First-principles data

Task: estimate the r2SCAN with a full core hole result for an O atom (neighbours Ga at 1.90 Å (which has 5 O), Ga at 1.98 Å (6 O), In at 2.25 Å (6 O), In at 2.29 Å (6 O)) in a-In-Ga-O (cation ratio In:Ga = 2:1) (non-defective cell, melt-quench realization 2, spectrum broadened by 1 eV, photon energies calibrated using the experimental ZnO peak) (remark: not checked against measurements; a learned potential made the glass).
Answer: O K-edge XANES peak height (absolute cross section, peak 1 of 2) 1.22 Mb and cross section at the 2nd of 2 maxima in the O K-edge NEXAFS 0.85 Mb

Task: estimate the LAK with a full core hole on r2SCAN geometries result for the mean spectrum of 8 random O atoms in non-crystalline In–Ga–Zn oxide with [In]:[Ga]:[Zn] = 2:2:1 (non-defective cell, melt-quench realization 8, spectrum broadened by 1 eV, photon energies calibrated using the experimental ZnO peak) (remark: not checked against measurements; a learned potential made the glass).
Answer: O K-edge XANES peak height (absolute cross section, peak 1 of 2) 0.90 Mb and cross section at the 2nd of 2 maxima in the O K-edge NEXAFS 0.84 Mb

Task: estimate the r2SCAN with half a core hole result for an O atom (neighbours Zn at 2.00 Å (which has 4 O), Zn at 2.05 Å (4 O), In at 2.11 Å (6 O), In at 2.15 Å (5 O)) in reduced-density amorphous InGaZnO4 (ρ = 4.75 g cm⁻³) (non-defective cell, melt-quench realization 6, spectrum broadened by 1 eV, photon energies calibrated using the experimental ZnO peak) (remark: not checked against measurements; a learned potential made the glass).
Answer: O K-edge XANES peak height (absolute cross section, peak 1 of 3) 1.13 Mb, cross section at the 2nd of 3 maxima in the O K-edge NEXAFS 0.91 Mb and peak absorption cross section σ_peak at the oxygen K edge (3rd peak out of 3) 0.87 Mb

Task: estimate the r2SCAN with half a core hole result for an O atom (neighbours Ga at 1.81 Å (which has 4 O), Ga at 1.84 Å (4 O), Ga at 2.06 Å (6 O)) in a-In-Ga-O (cation ratio In:Ga = 1:5) (non-defective cell, melt-quench realization 3, spectrum broadened by 1 eV, photon energies calibrated using the experimental ZnO peak) (remark: not checked against measurements; a learned potential made the glass).
Answer: O K-edge XANES peak height (absolute cross section, peak 1 of 2) 1.20 Mb and cross section at the 2nd of 2 maxima in the O K-edge NEXAFS 1.01 Mb

Task: estimate the r2SCAN with half a core hole result for an O atom (of a hydroxyl; neighbours Ga at 2.08 Å (which has 6 O), In at 2.14 Å (5 O), Ga at 2.16 Å (5 O); H at 0.992 Å; 0.99 Å from the defect) at interstitial H (charge +1; as a hydroxyl; nearest metals In at 2.6 Å, Ga at 2.6 Å, Ga at 2.7 Å, In at 2.9 Å and In at 2.9 Å) in amorphous In-Ga oxide (In:Ga = 3:1) (1 eV broadening, energy scale calibrated to ZnO's measured peak) (remark: not checked against measurements; a learned potential made the glass).
Answer: O K-edge XANES peak height (absolute cross section, peak 1 of 4) 1.00 Mb, cross section at the 2nd of 4 maxima in the O K-edge NEXAFS 1.12 Mb, peak absorption cross section σ_peak at the oxygen K edge (3rd peak out of 4) 1.47 Mb and O K-edge absorption cross section at the 4th of 4 peaks 0.59 Mb

Q: What does r2SCAN with a full core hole give for an O atom (neighbours Zn at 1.91 Å (which has 3 O), Zn at 1.97 Å (4 O), In at 2.15 Å (5 O), Zn at 2.19 Å (5 O)) in non-crystalline In–Ga–Zn oxide with [In]:[Ga]:[Zn] = 2:1:1 (non-defective cell, melt-quench realization 7, spectrum broadened by 1 eV, photon energies calibrated using the experimental ZnO peak) (remark: not checked against measurements; a learned potential made the glass)?
A: The O K-edge XANES peak height (absolute cross section, peak 1 of 3) is 1.17 Mb, the cross section at the 2nd of 3 maxima in the O K-edge NEXAFS is 0.70 Mb and the peak absorption cross section σ_peak at the oxygen K edge (3rd peak out of 3) is 0.51 Mb.

Q: What does r2SCAN with half a core hole give for an O atom (neighbours Ga at 1.85 Å (which has 4 O), Ga at 1.93 Å (5 O), Ga at 1.93 Å (5 O); 3.09 Å from the defect) at an O vacancy (charge 0; the missing O was bonded to 3 Ga; nearest metals Ga at 1.6 Å, Ga at 1.7 Å, Ga at 2.3 Å, Ga at 2.9 Å and Ga at 3.1 Å) in a-In-Ga-O (cation ratio In:Ga = 1:2) (1 eV broadening, energies calibrated against the measured ZnO peak) (remark: not checked against measurements; a learned potential made the glass)?
A: The O K-edge XANES peak height (absolute cross section, peak 1 of 4) is 0.99 Mb, the cross section at the 2nd of 4 maxima in the O K-edge NEXAFS is 1.07 Mb, the peak absorption cross section σ_peak at the oxygen K edge (3rd peak out of 4) is 0.76 Mb and the O K-edge absorption cross section at the 4th of 4 peaks is 0.64 Mb.

Q: What does r2SCAN with a full core hole give for an O atom (neighbours Ga at 1.86 Å (which has 4 O), In at 2.13 Å (4 O), In at 2.19 Å (5 O); 1.49 Å from the defect) at an O vacancy (charge +2; the missing O was bonded to 2 In and 1 Ga; nearest metals Ga at 1.8 Å, In at 2.4 Å, In at 2.6 Å, Zn at 3.2 Å and In at 3.5 Å) in non-crystalline In–Ga–Zn oxide with [In]:[Ga]:[Zn] = 5:1:6 (1 eV broadening, energies calibrated against the measured ZnO peak) (remark: not checked against measurements; a learned potential made the glass)?
A: The O K-edge XANES peak height (absolute cross section, peak 1 of 3) is 1.19 Mb, the cross section at the 2nd of 3 maxima in the O K-edge NEXAFS is 0.62 Mb and the peak absorption cross section σ_peak at the oxygen K edge (3rd peak out of 3) is 0.44 Mb.

Q: What does LAK with a full core hole on r2SCAN geometries give for an O atom (of a hydroxyl; neighbours Zn at 2.01 Å (which has 4 O), Zn at 2.01 Å (4 O), Ga at 2.03 Å (5 O); H at 0.997 Å; 1.0 Å from the defect) at interstitial H (charge +1; as a hydroxyl; nearest metals Zn at 2.3 Å, Zn at 2.4 Å, Ga at 2.5 Å, Zn at 2.6 Å and Ga at 2.7 Å) in amorphous In-Ga-Zn oxide (In:Ga:Zn = 1:3:6) (1 eV broadening, energy scale calibrated to ZnO's measured peak) (remark: not checked against measurements; a learned potential made the glass)?
A: The O K-edge XANES peak height (absolute cross section, peak 1 of 2) is 0.92 Mb and the cross section at the 2nd of 2 maxima in the O K-edge NEXAFS is 1.75 Mb.

Q: What does LAK with a full core hole on r2SCAN geometries give for an O atom (neighbours Zn at 1.99 Å (which has 4 O), In at 2.21 Å (5 O), In at 2.26 Å (6 O), In at 2.35 Å (6 O)) in non-crystalline In–Ga–Zn oxide with [In]:[Ga]:[Zn] = 5:1:3 (non-defective cell, melt-quench realization 6, spectrum broadened by 1 eV, photon energies calibrated using the experimental ZnO peak) (remark: not checked against measurements; a learned potential made the glass)?
A: The O K-edge XANES peak height (absolute cross section, peak 1 of 3) is 1.07 Mb, the cross section at the 2nd of 3 maxima in the O K-edge NEXAFS is 0.73 Mb and the peak absorption cross section σ_peak at the oxygen K edge (3rd peak out of 3) is 0.37 Mb.

Q: What does LAK with a full core hole on r2SCAN geometries give for an O atom (neighbours Ga at 1.88 Å (which has 4 O), Zn at 1.95 Å (4 O), Zn at 1.99 Å (4 O)) in amorphous Ga-Zn oxide (Ga:Zn = 1:2) (defect-free, quenched sample 2, 1 eV broadening, energy scale calibrated to ZnO's measured peak) (remark: not checked against measurements; a learned potential made the glass)?
A: The O K-edge XANES peak height (absolute cross section, peak 1 of 3) is 0.98 Mb, the cross section at the 2nd of 3 maxima in the O K-edge NEXAFS is 0.88 Mb and the peak absorption cross section σ_peak at the oxygen K edge (3rd peak out of 3) is 0.40 Mb.

Task: estimate the r2SCAN with a full core hole result for an O atom (neighbours In at 2.10 Å (which has 6 O), Zn at 2.11 Å (4 O), In at 2.12 Å (5 O), In at 2.23 Å (6 O)) in amorphous In-Ga-Zn oxide (In:Ga:Zn = 3:1:1) (defect-free, quenched sample 8, 1 eV broadening, energy scale calibrated to ZnO's measured peak) (remark: not checked against measurements; a learned potential made the glass).
Answer: O K-edge XANES peak height (absolute cross section, peak 1 of 3) 1.15 Mb, cross section at the 2nd of 3 maxima in the O K-edge NEXAFS 0.79 Mb and peak absorption cross section σ_peak at the oxygen K edge (3rd peak out of 3) 0.84 Mb